Calculated properties

* monoclinic HfNb2Sn in P2_1/m, #11, (100)-oriented surface, film thickness 4.2 Å: HSE12 calculated band gap E_g 0.0 eV
* monoclinic MoGaO3 in C2/c, #15: DFT (r2SCAN) (remark: not the ground state) calculated band gap E_g 0.8 eV
* trigonal FeCo3Pd2 in P3m1, #156, (11-20)-oriented surface, film thickness 5.2 Å: hybrid DFT (HSE06) calculated band gap E_g 0.0 eV
* tetragonal Nb3Se2 in I4/mmm, #139: r²SCAN+D3(BJ) calculated band gap E_g 0.0 eV